DFT results

| Formula | Space group | Theory | Result |
|---|---|---|---|
| trigonal RuPuSrO$_{6}$ | P$\bar{3}$1c, no. 163 | r²SCAN | first-neighbor distance r(Ru–O) 1.96 Å; first-neighbor distance r(Pu–O) 2.13 Å; first-neighbor distance r(Sr–O) 2.54 Å |
| Y3Fe2CoNi6 | R-3m | r²SCAN | occupation n_4d per Y atom 2.3; E$_{F}$-referenced center of mass of the occupied Y 4d partial DOS -2.53 eV; occupation n_3d per Fe atom 6.7; E$_{F}$-referenced center of mass of the occupied Fe 3d partial DOS -3.12 eV; occupation n_3d per Co atom 7.9; E$_{F}$-referenced center of mass of the occupied Co 3d partial DOS -1.80 eV |
| C10H11CoNO8 | P21, monoclinic | r2SCAN+rVV10 | cell volume per atom 8.6 A^3/atom |
| Cu4ZnW5O20 | P1 | r2SCAN+U | formation energy -1.81 eV per atom |